Computed values

| Crystal | System | Method | Remark | s-channel spin population in the atom's projector augmented-wave sphere [electrons] | α minus β p-electron population in the atom's PAW sphere [electrons] |
|---|---|---|---|---|---|
| reduced-density amorphous InGaZnO4 (ρ = 4.75 g cm⁻³) | O atom (neighbours Ga at 1.91 Å (which has 4 O), Zn at 2.02 Å (4 O), In at 2.18 Å (4 O), In at 2.21 Å (5 O); 3.13 Å from the defect) at an O vacancy with one H 3.1 Å away (charge 0; as H on metal; the missing O was bonded to 1 In, 1 Ga and 1 Zn; the metals nearest to the vacant site are In at 1.7 Å, Zn at 2.2 Å, Zn at 3.2 Å, In at 3.4 Å and Ga at 3.4 Å) | r²SCAN | a learned potential made the glass; this form is never the stable one in HSE06 | 0.007 | 0.055 |